Calculated properties

Y4IrIn3 (P4/mmm) by r²SCAN -> net magnetization 0.008 T, electron spin polarisation at εF -4 %
Cu2NiGe (I4/mmm) by r²SCAN -> volume 11.8 Å3/atom
Cs3BaGe2Cl9 (P-3m1) by r2SCAN+rVV10 shifted to the HSE06 gap -> static refractive index n(0) 1.90, electronic dielectric constant 3.61, real part of the complex refractive index at 589 nm 1.99, Δn (long-wavelength limit) 0.003, Δn(589 nm) 0.009, Abbe number 13
CrO(SO4) (Pnma) by r2SCAN+U -> Fermi-level DOS projected onto Cr 3d orbitals (per eV per Cr atom) 0.20, Fermi-level DOS projected onto S 3p orbitals (per eV per S atom) 0.001, Fermi-level DOS projected onto O 2p orbitals (per eV per O atom) 0.060